Computed values

According to DFT (r2SCAN), Ta on Hf's site next to interstitial H in monoclinic HfO2 (space group P21/c) (net spin 0 μB at charge 0 and 1 μB at charge -1) (remark: the host also self-traps holes; such energies were too low in their lab check) has a vertical emission energy if radiative (hole capture at charge -1) of 3.44 eV.
According to DD-r2SCAN, a zirconium vacancy adjacent to an oxygen vacancy in HfZrO₄ (space group Pc, #7) (O site, 1 Hf + 2 Zr neighbours at a mean 2.11 Å, net moment 1 μB at charge -1 and 0 μB at charge -2) (remark: one charge is never the lowest (negative U); such values missed their lab check) has a vertical emission energy if radiative (electron capture at charge -1) of 2.99 eV and a vertical photoionization energy (electron release from charge -2) of 5.89 eV.
At the DFT (r2SCAN) level, the hydrogen interstitial adjacent to a gallium vacancy in monoclinic Ga₂O₃ (4-fold O-coordinated Ga site, mean distance 1.84 Å, total magnetic moment 2 μB for q = +2 and 1 μB for q = +1) (remark: the same atoms are lower as another defect; such energies were too low in their lab check) shows a vertical emission energy if radiative (electron capture at charge +2) of 0.59 eV.
According to DFT (r2SCAN), the copper interstitial adjacent to substitutional germanium in Si (net magnetization 0 μB (q = +1), 1 μB (q = 0)) (remark: depends on the cell's size; such energies were too low in their lab check) has a vertical emission energy if radiative (electron capture at charge +1) of 0.10 eV, a vertical photoionization energy (electron release from charge 0) of 0.11 eV, a vertical emission energy if radiative (hole capture at charge 0) of 0.66 eV and a vertical photoionization energy (hole release from charge +1) of 0.68 eV.